Computed values

According to PBEsol, Hf2TaTi3N6 (space group R32) (remark: without LO-TO splitting) has a highest zone-center phonon frequency of 688 cm⁻¹.
According to r2SCAN, Cu3TaS2Te2 (space group Cmm2) (+1.5% uniaxial strain along [010]) has a lowest optical phonon at the zone centre (negative if imaginary) of 69.26 cm⁻¹, a mean electronic relative permittivity of 7.150 and a long-wavelength refractive index (mean over directions) of 2.674.
At the vdW-DF3-opt1 level, YHfNbO6 (space group P-31c) shows a bulk modulus of 159 GPa.
At the r2SCAN level, Cs2PuBr5Cl (space group Cm) (remark: doubtful: it includes the strain energy of another functional's geometry) shows a formation energy of -2.1 eV per atom.
As measured, unstrained GaAs (F-43m) has a band gap of 1.43 eV (bulk). At the r²SCAN+D3(BJ) level, ZB GaAs ((110)-plane biaxial strain: +1%) shows a calculated band gap of 0.8 eV.
At the PBEsol level, Ca2Cu2AsSb (space group P-6m2) ((10-10)-plane biaxial strain: +2.4%) shows a volume of 22 Å³ per atom.
At the r2SCAN level, RuZn6 (space group Fm-3m) shows a calculated band gap of 0.0 eV.
At the mTASK level, SnGeSi4 (space group Imm2) (1 GPa) shows a calculated band gap of 0.9 eV.
At the HSE06 level, BaAu2Sn2 (space group P2_1/m) (remark: without LO-TO splitting) shows a highest zone-center phonon frequency of 149 cm⁻¹.
As measured, Zn2SiO4 (willemite, R-3) has a band gap of 5.4 eV. According to HSE06, Zn2SiO4 (space group I-42d) has a calculated band gap of 4.7 eV.
According to PET-OMAD-S (machine-learned potential), ScZrW4 (space group F-43m) has a longitudinal speed of sound in a polycrystal of 4.736 km/s, a transverse speed of sound in a polycrystal of 2.372 km/s and an elastic Debye temperature of 301.7 K.
At the PBEsol level, TiTa2V3N6 (space group P3m1) shows a density of states within about 0.4 eV of the Fermi level of 0.344 states/eV per atom, a shear modulus (Hill average) of 238.9 GPa, a Young's modulus (Hill average) of 579.9 GPa, an elastic constant C11 of 621.9 GPa, an elastic constant C12 of 196.3 GPa and an elastic constant C13 of 136.4 GPa.
According to r2SCAN, ordered CdSe0.25S0.75 (space group P-43m) has a highest zone-centre vibration of the computed cell of 277.4 cm⁻¹ and an energy of mixing from CdS and CdSe in the F-43m structure of 4.439 meV/atom.
According to N12, CaZnPH (space group R-3m) has a volume of 16 Å³ per atom.
According to r2SCAN, Ga3AlPAs3 (space group Pmm2) has a formation energy of -0.5 eV per atom.
At the r2SCAN level, NaAg3HfS4 (space group P-43m) (applied [001]–[110] shear of +1.12%) shows a calculated band gap of 1.7 eV.